Calculated properties

1. gas-phase dissociative electron attachment e⁻ + Ni(CO)3(CNMe) → Ni(CO)2(CNMe)⁻ + CO, CNMe: methyl isocyanide: r²SCAN-D4//ωB97X-D3(BJ) (remark: not checked against measurements) minimum energy thermochemically required for the reaction at 0 K 0.41 eV
2. reaction [Sb(OH)4]⁻ + C2H5NO2 ⇌ [Sb(C2H4NO2)(OH)3]⁻ + H2O in aqueous solution, ligand, in any protonation state: glycinate: ωB97M-V/SMD//B3LYP-D4 with 12 explicit outer waters (remark: not checked against measurements, and ωB97M-V/SMD's mean absolute error on binding constants is 1.8 log units) log K at 25 °C 1.3, ΔG° of reaction at 25 °C -7.4 kJ mol⁻¹
3. TiF2 adsorbed on TiN(100) exposing both N and Ti atoms: RPBE//rev-vdW-DF2 (remark: the same calculation in rev-vdW-DF2 missed its lab check) formation energy relative to Ti(s), HF(g) and H2(g) -2.96 eV
4. Si dangling-bond defect backed by Ge, O and Si, one each, near the interface of HfO2/SiO2 on Si0.5Ge0.5(001) strained to Si, 0.7 Å into the Si0.5Ge0.5 from interface 1, the upper (001) face of Si0.5Ge0.5 against SiO2, total charge 0, reaction: Si• + H2 → Si-H + H: r2SCAN (remark: one path at one site in one model; the released atom ends up bonded, not free; the same calculation in HSE06 missed its lab check) energy barrier from the initial state to the transition state 0.85 eV, E_a,rev 0.67 eV, ΔE_rxn 0.19 eV
5. the reaction Ru(acac)* + O* → Ru* + CH3C(O)2CHC(CH3)O* on Ru(10-15), acac: acetylacetonate: RPBE//rev-vdW-DF2 (remark: a much lower path may exist) reaction barrier referenced to the separately adsorbed reactants 2.36 eV
6. Cl on O's site in amorphous In-Ga-Zn oxide (In:Ga:Zn = 2:1:2), Fermi level at the conduction band minimum, against ½Cl2 and ½O2: DD-PBE0 (remark: a learned potential made the glass; not checked against measurements; some of its traps are shallow in r2SCAN, and may ionise in a larger cell) site-to-site variation (standard deviation) of ΔH_f for the defect with charge -1 1.5 eV
7. rutile SnO2 (P42/mnm), Er on Sn's site, charge -1, no free-carrier scattering, 1e20 defects/cm³, averaged over directions: r²SCAN + T-matrix and Boltzmann transport (remark: this method missed its lab check on dopants that give free carriers; the defect's scattering is probably a little low) lattice thermal conductivity at room temperature with defect scattering from force-constant changes only 39.6 W m-1 K-1
8. tetragonal (P42/nmc) ZrO2 doped with 6.25 at.% Ge (cation basis), epitaxially strained to the (001) plane of the polar phase at +2% biaxial strain, in its own lowest-energy orientation, single Zr30Ge2O64 SQS: r²SCAN+rVV10 (remark: not checked against measurements; the tetragonal cell is distorted, and is tetragonal only on average) mean optical dielectric constant 4.89
9. wurtzite Al0.67Sc0.33N with Be on 4.17% of the cation sites and O on 4.17% of the anion sites, stress-free, one quasi-random Al30Sc16Be2N46O2 cell: HSE06 (remark: the same calculation in r2SCAN+rVV10 missed its lab check) thickness-mode electromechanical coupling coefficient kt² 22.3 %
10. tetragonal (P42/nmc) ZrO2 with Y on 12.5% of the cation sites and W on 6.25% of the cation sites, stress-free, one quasi-random Zr26Y4W2O64 cell: r²SCAN+rVV10 (remark: the tetragonal cell is distorted, and is tetragonal only on average) effective number of nearest neighbors of O 3.2, mean bond length of oxygen atoms 2.131 Å
11. CO adsorbed on bare hexagonal La2O3(0001), molecularly adsorbed at 0.83 per nm²: rev-vdW-DF2//r²SCAN+rVV10 binding energy to the surface (negative if bound) -0.27 eV
12. Ir_3 on single-layer WS2, most stable configuration found, no reaction with the surface: PBEsol (remark: the same calculation in r2SCAN+rVV10 missed its lab check; rests on an intact structure that is metastable against reacting with the surface) adatom detachment energy (one atom, final state an isolated adatom) 2.59 eV
13. an adatom of Se on free-standing monolayer InSe: HSE06 stable charge state at midgap Fermi level 0.00 e, maximum stable charge state 1 e, q_min (stable charge states) 0.00 e
14. Ge(100)-(2×1), with one H on each dimer atom, etch step (*Ge)GeF3 + HF(g) + H2O(g) → *GeH + GeF4(g) + H2O(g) (HF breaking the last Ge-Ge back bond, with H2O as the proton's relay; once the site has reacted with 2 HF), 1.28 nm² cell: r²SCAN+rVV10 (remark: may include the relief of strain in an etched pit) ΔZPE of reaction (isolated reactants to isolated products) 0.00 eV
15. N in place of one W atom in the top plane of the W(110) surface, N relaxes off the site: rev-vdW-DF2 (remark: metastable, as the impurity lies lower away from the site) vertical position of N above the clean surface's outermost atoms 0.20 Å, Δr(N) relative to the lattice site 1.42 Å, distance between N and the closest W atom 2.04 Å, Bader net atomic charge Q(N) -1.32 e, Δr_max (host atoms) 0.27 Å
16. the gas-phase dissociative electron attachment e⁻ + AlMe2Et → AlMeEt⁻ + CH3: ωB97M-V//ωB97X-D3(BJ) (remark: not checked against measurements) minimum energy thermochemically required for the reaction at 0 K 2.64 eV